{"formula": "AuYSe2", "sg": "#166", "xc": "GGA-PBEsol", "computed E_g^dir [eV]": 2.047}
{"formula": "ZnAl3Sr2", "sg": "#166", "xc": "GGA-PBEsol", "E_f [eV atom⁻¹]": -0.3}
{"formula": "Al3InP2SbAs", "sg": "#38", "case": "at 4.5 GPa", "xc": "HISS+SOC", "cell volume per atom [Å³/atom]": 23}
{"formula": "ZrAl2", "sg": "P6/mmm", "case": "-1.5% uniaxial strain along [1-100]", "xc": "PET-MAD-S 1.6 (machine-learned potential)", "E_strained − E_unstrained [meV per atom]": 1.980, "σ_uniaxial (tensile > 0) [GPa]": -2.458}